First-principles data

When the gas-phase dissociative ionization e⁻ + SnCl2(OiPr) → SnCl(OiPr) + Cl⁺ + 2 e⁻ is calculated with PBE0-D3(BJ)//ωB97X-D3(BJ) (remark: not checked against measurements), the thermochemical threshold energy at 0 K is 14.87 eV. When the gas-phase electron-impact dissociative ionization ZrCl₄(AsH₃) + e⁻ → Cl⁺ + ZrCl₃(AsH₃) + 2e⁻ is calculated with r2SCAN-D4//ωB97X-D3(BJ) (remark: not checked against measurements), the thermochemical threshold energy at 0 K is 17.80 eV. We ran CCSD(T)//ωB97X-D3(BJ) on the gas-phase dissociative electron attachment e⁻ + Ga(iPr)2 → Ga(iPr) + iPr⁻ (remark: not checked against measurements) and found that its thermochemical threshold energy at 0 K is 1.34 eV. We ran B2GP-PLYP-D3(BJ)//ωB97X-D3(BJ) on the EI fragmentation C₂H₃F + e⁻ → [CH₂]⁺ + CHF + 2e⁻ (gas phase) (parent molecule: fluoroethylene) (remark: this method's mean absolute error is over its lab check's limit) and found that its thermochemical threshold energy at 0 K is 17.22 eV. When the gas-phase dissociative ionization e⁻ + HfEt(NMe2)3 → HfEt(NMe2)2 + NMe2⁺ + 2 e⁻ is calculated with B2GP-PLYP-D3(BJ)//ωB97X-D3(BJ) (remark: not checked against measurements; a ground state's spin is unsure; the ion is taken intact, though it has a lower isomer), the thermochemical threshold energy at 0 K is 13.14 eV. When the gas-phase dissociative ionization e⁻ + GeCl3(NMe2) → GeCl2(NMe2) + Cl⁺ + 2 e⁻ is calculated with ωB97M-V//ωB97X-D3(BJ) (remark: not checked against measurements), the thermochemical threshold energy at 0 K is 16.77 eV. When the gas-phase electron-impact dissociative ionization e + TaCl₄(O₂CH) → TaCl₄⁺ + O₂CH + 2e is calculated with PBE0-D3(BJ)//ωB97X-D3(BJ) (remark: not checked against measurements), the thermochemical threshold energy at 0 K is 11.19 eV. When the gas-phase dissociative ionization e⁻ + ZnCl(NEtMe) → ZnCl + NEtMe⁺ (rearranged) + 2 e⁻ is calculated with B2GP-PLYP-D3(BJ)//ωB97X-D3(BJ) (remark: not checked against measurements), the thermochemical threshold energy at 0 K is 8.08 eV.